Simulation summary

SiO₂(101) surface (α-cristobalite) bearing 4.9 OH/nm² as single silanols, reaction O-SiHMe2* + O3 → O-SiHMe(OOOMe)* (oxidant's insertion; following O-H* + SiH2Me2 → O-SiHMe2* + H2; the grafted Si is bonded to one O of the surface), 1.63 nm² cell; ωB97M-V//r2SCAN+rVV10 (remark: not checked against measurements; other bonds change too); energy change on going from the separated reactants to the product -3.33 eV
otherwise clean Ge(001)-2×1, reaction H* + Br* → HBr(g) (recombinative desorption) at the two atoms of one dimer (Ge-H and Sn-Br), 2.56 nm² cell; HSE06-D3(BJ)//r2SCAN+rVV10 (remark: not checked against measurements; other bonds change too); net reaction energy to the desorbed, separated products 1.98 eV
clean Si0.5Ge0.5(001)-2×1, strained to the lattice of Si (−2.0%), reaction S (adatom) + Si (top layer) → S (top layer) + Si (adatom) (an adatom's exchange into the top layer), 2.36 nm² cell; r2SCAN+rVV10 (remark: not checked against measurements; one random arrangement of the alloy); reaction energy 0.50 eV
p-OSG (SiCOH) with 2 CH3 per 3 Si (cell composition Si₂₇C₁₈O₄₅H₅₄), reaction Si-CH3 + HBr → Si-Br + CH4 of one molecule with one Si-CH3 bond, at one 1.84 Å bond picked for a low transition state, with the attacked Si bonded to 3 O and 1 C, and the leaving C to 3 H and 1 Si at angles of 111°, 111° and 111° to the bond; rev-vdW-DF2 on r2SCAN+rVV10 geometries (remark: the same calculation in r2SCAN+rVV10 missed its lab check on reaction energies; the glass is a bond-switching model); energy of reaction (referenced to the free gas and pristine glass, with the byproduct desorbed to the gas phase, negative when favorable) -0.97 eV
reaction Ni(iPr-dad)* → Ni* + iPr-dad* on Ni/Si-terminated NiSi(010) (axes b < a < c), iPr-dad: 1,4-diisopropyl-1,4-diazabutadiene; optB88-vdW//rev-vdW-DF2 (remark: this method puts whole depositions too far uphill; the surface itself rearranges); reaction energy at infinite separation of the adsorbed species -0.25 eV
elementary step *SiHN(C(CH₃)(NCH(CH₃)₂))(CH(CH₃)₂) → *iPr-amd + *SiH on CoSi₂(110) (Co/Si-terminated), iPr-amd: N,N'-diisopropylacetamidinate; RPBE//rev-vdW-DF2 (remark: not checked against measurements); reaction energy at infinite separation of the adsorbed species -0.88 eV
the reaction Al(N(CH3)2)(hfac)* → Al(hfac)* + N(CH3)2* on Al/Cu-terminated η2-CuAl(001) (axes b < c < a), hfac: hexafluoroacetylacetonate; rev-vdW-DF2 (remark: this method puts whole depositions too far uphill); reaction energy at infinite separation of the adsorbed species 0.66 eV
bare ZrN(100), etch step ClF3(g) → Cl (on 1 Zr) + 3 F (each on 1 Zr) (ClF3 breaking its Cl-F bond), 1.36 nm² cell; RPBE//r2SCAN+rVV10 (remark: not checked against measurements); energy change from the separated reactants to the product -14.45 eV
amorphous-phase WO₃, reaction W-O + H2 → W-H + H-O of one molecule with one W-O bond, at one 1.69 Å bond picked as typical, with the attacked W bonded to 5 O, and the leaving O to 1 W; rev-vdW-DF2 on r2SCAN+rVV10 geometries (remark: the same calculation in r2SCAN+rVV10 missed its lab check on reaction energies; a learned potential made the glass; its cells are open ones, with large voids; the search is unsure in glasses with a metal; reducing the cations instead may be far more favourable; the attacked bond doesn't fully break); ΔE_rxn (vs. free molecule + empty glass, negative = favourable) 0.95 eV
*SiBrI₃ → *SiI₃ + *Br on Mo₅Si₃(110) (Si-terminated); optB88-vdW//rev-vdW-DF2 (remark: not checked against measurements); reaction energy at infinite separation of the adsorbed species -0.42 eV
reaction Ir(MeCp)(cod)* + O* → Ir(cyclo[C(CH2)CHCHCHCH])(cod)* + OH* on Ir(100), cod: 1,5-cyclooctadiene; RPBE//rev-vdW-DF2 (remark: this method puts whole depositions too far uphill; an adsorbate's ring lies on the surface, and has nearly left its metal); reaction energy at infinite separation of the adsorbed species -2.01 eV
elementary step SiI₂CH₃* → CH₃* + SiI₂* over Mo/Si-terminated MoSi₂(110) (tetragonal phase); optB88-vdW//rev-vdW-DF2 (remark: not checked against measurements); reaction energy at infinite separation of the adsorbed species 0.78 eV
GaN(101̄0) with all top-layer Ga and N atoms singly terminated by NH₂ and H, respectively, etch step *Ga + *NH + HF(g) + HF(g) → *Ga-F + *NH-H + HF(g) (HF splitting its H-F bond over Ga and NH, with a second HF as the proton's relay), 0.99 nm² cell; rev-vdW-DF2//r2SCAN+rVV10 (remark: not checked against measurements; other bonds change too); ΔE_rxn with reactants and products at infinite separation -0.29 eV
(111) surface of rhodium carrying 4.0 Br per nm² on the terrace, etch step *RhBr2 + *Br → RhBr3(g) (the Rh is an adatom, and takes Br from the terrace), 0.99 nm² cell; RPBE//r2SCAN+rVV10 (remark: not checked against measurements; its electronic state is in doubt; r2SCAN+rVV10's magnetism here may be an artefact); reaction energy with the adsorbed products as the final state -0.02 eV
dissociation of adsorbed SiI into adsorbed I and Si on Si-terminated HfSi(210), lattice axes ordered b < c < a; RPBE//rev-vdW-DF2 (remark: not checked against measurements); reaction energy at infinite separation of the adsorbed species -0.41 eV
elementary step Al(CH₃)F* → Al(CH₃)* + F* at the Al/Ru-terminated (110) surface of RuAl; r2SCAN+rVV10//rev-vdW-DF2 (remark: this method puts whole depositions too far uphill; the slab's lower magnetic state isn't used); reaction energy at infinite separation of the adsorbed species 0.60 eV
elementary step *SiCl₂F → *SiClF + *Cl on the Si/Ti-terminated (131) facet of TiSi₂ (C54 structure, a < b < c); RPBE//rev-vdW-DF2 (remark: not checked against measurements); reaction energy at infinite separation of the adsorbed species -0.80 eV
Ti(0001) with 3.4 Br per nm² on its terrace, etch step *TiBr2 + *Br → TiBr3(g) (the Ti is an adatom, and takes Br from the terrace), 1.19 nm² cell; r2SCAN+rVV10 (remark: not checked against measurements; r2SCAN+rVV10's magnetism here may be an artefact; the open-shell product is less sure); energy change of reaction through to fully separated products 5.17 eV; desorption energy of the volatile product 5.06 eV
amorphous Si₃₆O₇₅H₆ cell representing SiO₂ with one OH per six silicon atoms, reaction Si-OH + CH3OH → Si-OCH3 + H2O of one molecule with one Si-OH bond, at one 1.61 Å bond picked as typical, with the attacked Si bonded to 4 O, and the leaving O to 1 H and 1 Si at an angle of 123° to the bond; r2SCAN on r2SCAN+rVV10 geometries (remark: the same calculation in r2SCAN+rVV10 missed its lab check on reaction energies; the glass is a bond-switching model); energy of reaction (referenced to the free gas and pristine glass, with the byproduct desorbed to the gas phase, negative when favorable) 0.22 eV
elementary step Si₂H₆_ad → 2 SiH₃_ad on Ru(0001) with a Cl precoverage of 5.9 × 10¹⁴ atoms/cm², 1.02 nm² cell; RPBE//rev-vdW-DF2 (remark: not checked against measurements; an adsorbate has partly split; it may split as it lands); reaction energy at infinite separation of the adsorbed species -0.91 eV
the reaction CH3OH* → CH3* + OH* on Mo(110) precovered with 4.5 N(CH3)2 per nm², 1.12 nm² cell; optB88-vdW//rev-vdW-DF2 (remark: not checked against measurements; the layer rearranges into a higher form than its reference, and a lower one may exist); reaction energy at infinite separation of the adsorbed species -1.56 eV
dissociation of adsorbed Pt(PF₃) into Pt* and PF₃* on Pt(111); rev-vdW-DF2 (remark: this method puts whole depositions too far uphill); reaction energy at infinite separation of the adsorbed species 0.24 eV
otherwise clean 2×1-reconstructed Si(001) surface, reaction CH3* + H* → CH4(g) (recombinative desorption) at facing atoms of two dimer rows (Si-CH3 and Ge-H), 2.36 nm² cell; RPBE//r2SCAN+rVV10 (remark: not checked against measurements; a bare dimer is flat rather than buckled in some state; a structure isn't fully relaxed); ΔE to the adsorbed products (before desorption) 1.34 eV
the reaction CH3CH(CH3)NC(CH3)N* → CH3CH(CH3)NCCH3* + N* on Al/Cu-terminated θ-CuAl2(101); optB88-vdW//rev-vdW-DF2 (remark: not checked against measurements; the surface itself rearranges); reaction energy at infinite separation of the adsorbed species -0.19 eV
TiN(111) with a full monolayer of NH in the next-layer N positions, reaction N-TiCl3* + NH2 → N-TiCl2(NH2)* + Cl (ligand's substitution by a radical; following N-H* + TiCl4 → N-TiCl3* + HCl; the grafted Ti is bonded to one N and two NH of the surface), 0.93 nm² cell; rev-vdW-DF2//r2SCAN+rVV10 (remark: not checked against measurements); energy of the separated products relative to the separated reactants 0.61 eV
SiF₂CH₃* dissociation into CH₃* and SiF₂* on the Si/Ti-terminated Ti₅Si₃(0001) surface; rev-vdW-DF2 (remark: not checked against measurements; the program warned about an electronic state); reaction energy at infinite separation of the adsorbed species -0.39 eV
amorphous Si₂N₂O with surface concentrations [NH₂] = 1.7 nm⁻², [OH] = 3.4 nm⁻² and [NH] = 3.4 nm⁻², etch step (*NH)2(*O)Si(OH) + H2O(g) + H2O(g) → (*NH)(*O)Si(OH)2 + *NH2 + H2O(g) (H2O breaking the Si-N back bond, with a second H2O as the proton's relay), at the Si that starts bonded to O at 1.62, O at 1.66, N at 1.70 and N at 1.73 Å, whose 1.73 Å bond breaks, 1.18 nm² cell; rev-vdW-DF2//r2SCAN+rVV10 (remark: not checked against measurements; its edge-sharing tetrahedra may be unusually reactive; one patch of a glass that a learned potential made; one site of one small amorphous model; the surface is metastable, as it has a lower form); ΔE_rxn with reactants and products at infinite separation -0.75 eV; reaction energy from separated reactants to adsorbed products -1.36 eV; desorption energy E_des of the volatile product 0.61 eV
unpassivated Cu₂O(111) surface, etch step HCl(g) → Cl (on 1 Cu) + H (on 1 O), with the surface's Cu-Cu formed, and Cu-Cu parted (HCl splitting its H-Cl bond, starting over Cu and O), 1.24 nm² cell; HSE06-D3(BJ)//r2SCAN+rVV10 (remark: not checked against measurements; the surface is metastable, as it has a lower form); E_rxn (product minus isolated reactants) -1.97 eV
SiH₂I₂(ads) → SiH₂I(ads) + I(ads) on tetragonal WSi₂(112) (Si termination, I precoverage 5.6 nm⁻²), 1.24 nm² cell; optB88-vdW//rev-vdW-DF2 (remark: not checked against measurements; the surface itself rearranges; the layer rearranges into a higher form than its reference, and a lower one may exist; an adsorbed state may be short-lived; the layer has a lower arrangement that the search missed; may include a further rebuilding of the surface); reaction energy at infinite separation of the adsorbed species 0.66 eV
RhCl₂* → RhCl* + Cl* on Al/Rh-terminated RhAl(110) with 6.9 preadsorbed Al(CH₃) per nm², 1.01 nm² cell; optB88-vdW//rev-vdW-DF2 (remark: this method puts whole depositions too far uphill; an adsorbed state may be short-lived; only a state on top of the layer, and a chemisorbed one may have been missed; the layer rearranges into a higher form than its reference, and a lower one may exist); reaction energy at infinite separation of the adsorbed species -4.76 eV
SiOₓ (amorphous, x = 1.75, cell formula Si₄₀O₇₀), reaction Si-Si + NH3 → Si-NH2 + H-Si of one molecule with one Si-Si bond, lowest found in a search over such bonds; rev-vdW-DF2 on r2SCAN+rVV10 geometries (remark: the same calculation in r2SCAN+rVV10 missed its lab check on reaction energies; the glass is a bond-switching model); ΔE_rxn (vs. free molecule + empty glass, negative = favourable) -0.69 eV
hydroxylated monoclinic HfO₂(1̄11) with 2.3×10¹⁴ cm⁻² terminal and 2.3×10¹⁴ cm⁻² bridging OH groups, reaction W(CO)6 → W(CO)5* + CO (neutral ligand's displacement), 1.31 nm² cell; ωB97M-V//r2SCAN+rVV10 (remark: not checked against measurements); energy of the separated products relative to the separated reactants -0.17 eV; reaction energy from separated reactants to adsorbed products, before desorption -0.50 eV; desorption energy of the gas-phase product 0.33 eV